r²SCAN+D3(BJ) run on BiSbOS2 (P4/nmm, tetragonal), P at the S position (1-fold site), 25% P (remark: doubtful: the moment doesn't fit the electron count, so bands are partly filled on this k-mesh) finished: theoretical energy separation between the highest filled and lowest empty states = 0.000 eV
PBEsol run on Sn4Si3Ge5 (P3m1), neutral Ge vacancy (next to 3 Si and 1 Sn), 36-atom cell finished: theoretical energy separation between the highest filled and lowest empty states = 0.000 eV
PBEsol run on Cu2FeSiSe4 (Fmm2, orthorhombic), Sb at the Si position, 1 in 4 finished: theoretical energy separation between the highest filled and lowest empty states = 0.000 eV
PBEsol run on LiSbS (P2_1/m, monoclinic), O at the S position, 1 in 8 finished: theoretical energy separation between the highest filled and lowest empty states = 0.000 eV
DD-RSH-CAM run on strontium dialuminate (C2/c, monoclinic), Na at the Sr position, 1 in 4 finished: theoretical energy separation between the highest filled and lowest empty states = 5.198 eV, total magnetic moment per cell = 1 Bohr magnetons, highest spin moment of any atom = 0.754 Bohr magnetons
HSE06 run on Cd2Hg2Se3Te (R3m), Sb substituting for Te, 1 in 4 finished: theoretical energy separation between the highest filled and lowest empty states = 0.000 eV
HSE06 run on SrAgP (P6_3/mmc, hexagonal), Cs at the Sr position, 1 in 18 finished: theoretical energy separation between the highest filled and lowest empty states = 0.000 eV
r2SCAN run on Al3B2As5 (R3m, rhombohedral), neutral vacant B site (site 2 of 2), 70-atom cell finished: theoretical energy separation between the highest filled and lowest empty states = 0.000 eV